Calculated properties

At the GW (G0W0 from r2SCAN) level, K5Na3Pt4As8 [Pmm2] (start: r²SCAN) shows a calculated band gap of 0.7 eV.
According to r2SCAN+rVV10, orthorhombic CrMnO4 [Cmcm] has a magnetic moment of 0.8 μB per atom. In the lab, Mn0.5Cr0.5O2 (alloy, orthorhombically distorted rutile, CaCl2 type, Pnnm) shows a saturation moment per atom of 0.107 μB.
According to r²SCAN, orthorhombic SnIn3Ni2 [Fmm2] has a formation energy of -0.1 eV per atom.
At the r2SCAN+rVV10 level, rhombohedral Lu2CI2 [R-3m] shows a volume of 25 Å³ per atom.
At the PBE level, monoclinic ScLuLa2O6 [P21/c] shows a formation energy of -3.5 eV per atom.
At the r²SCAN level, orthorhombic MnTc2B3 [Cmcm] shows a bulk modulus of 290 GPa.
According to HSE06, triclinic P2O2F4 [P-1] has a calculated band gap of 6.8 eV.
At the r2SCAN+D4 level, (PH3)(HF)2 [P1] shows a volume of 12 Å³ per atom.
According to r²SCAN, orthorhombic MgLiCsI4 [I222] has a formation energy of -1.4 eV per atom.
According to PBE, Heusler InCu2Ce has a density of 8.20 g/cm³, an energy above competing phases of 1 meV/atom, a cohesive energy of 3.69 eV/atom and a states at Fermi level of 1.06 per eV per atom.
At the r2SCAN+rVV10 level, orthorhombic Mn2PN3 [Cmc21] shows a magnetic moment of 0.0 μB per atom.
According to r2SCAN+rVV10, monoclinic CrO5S [C2/c] (remark: the magnetic order is undecided) has a magnetic moment of 0.3 μB per atom.
According to r2SCAN+U+rVV10, monoclinic Fe2NaCl7 [C2/c] has a volume of 22 Å³ per atom.
At the PBE level, GdPt9 [Cmmm] shows a volume of 17 Å³ per atom.
According to r²SCAN, orthorhombic Co2ReWB2 [Pmc21] has a density of 14.21 g/cm³, an energy above competing phases of 4 meV/atom, a cohesive energy of 6.53 eV/atom and a states at Fermi level of 0.50 per eV per atom.
According to PBE, hexagonal Re2B2P [P63/mmc] has a bulk modulus of 294 GPa.